Calculations on Mg2Co (space group P6222) with MACE-MPA-0 (machine-learned potential) yield a lowest optical phonon at the zone centre (negative if imaginary) of 18.31 cm⁻¹.